PBEsol gives Rb4Cl3F (Pm-3m) (remark: doubtful: the cell and its end members may not have kept one structure) an energy of mixing ΔE_mix (reference states: RbCl and RbF, both in space group Fm-3m) of 59.85 meV atom⁻¹.